First-principles data

H2TeO3 in P1, at 5 GPa by DFT-r2SCAN -> electron effective mass 0.73 electron masses
ZrGe3O8 in C222, +1% biaxial strain in the (001) plane by DFT-PBE -> electron effective mass 0.38 electron masses
LuYAl2O6 in P4/mmm, at 4 GPa by WC -> electron effective mass 0.44 electron masses
CdMnSe2 in Pm, +1% biaxial strain in the (100) plane by DFT-PBEsol -> electron effective mass 0.15 electron masses